Computed values

Q: What does DFT-r2SCAN give for NbGa$_{2}$Al [I-4m2, no. 119]?
A: The ħω_p,a is 2.1 eV and the c-axis plasma frequency is 1.9 eV.

Q: What does DFT-r2SCAN give for SrLaScO$_{4}$ [Cmc2$_{1}$, no. 36]?
A: The maximum electronic contribution to the Pockels coefficient is 0.34 pm/V.

Q: What does DFT-r2SCAN give for SrLa2Ag3 [P4/mmm]?
A: The phonon energy ħω below which 50% of the resistivity ρ(77 K) arises is 6.3 meV.

Q: What does r²SCAN+U give for Sr$_{3}$ZnCoO$_{6}$ [C2/c, no. 15]?
A: The vibrational Helmholtz free energy at 50 K is 55 meV atom⁻¹, the vibrational Helmholtz free energy at 100 K is 54 meV atom⁻¹, the vibrational Helmholtz free energy at 200 K is 43 meV atom⁻¹, the vibrational Helmholtz free energy at 298 K is 24 meV atom⁻¹, the vibrational Helmholtz free energy at 600 K is -72 meV atom⁻¹ and the vibrational Helmholtz free energy at 1000 K is -257 meV atom⁻¹.